bare buckled-dimer Ge(100)-p(2×2) vs a-SiO₂ (4.1 OH/nm²), initial uptake of GeCl4 with no inhibitor, precursor partial pressure 10 Pa by transition-state theory on r2SCAN+rVV10 (no better than guessing on published processes) (remark: this method missed its lab check on sticking probabilities; first steps on ideal surfaces, not a film's selectivity; one patch of a glass that a learned potential made; the reference surface relaxed to a lower form; the slab has a lower form; this approach missed its lab check on selectivity; uptake on SiO2 may be too high) => number of orders of magnitude by which the uptake rate on bare Ge exceeds that on SiO₂ at 400 °C 4.9, number of orders of magnitude by which the uptake rate on bare Ge exceeds that on SiO₂ at 500 °C 4.3, number of orders of magnitude by which the uptake rate on bare Ge exceeds that on SiO₂ at 600 °C 3.9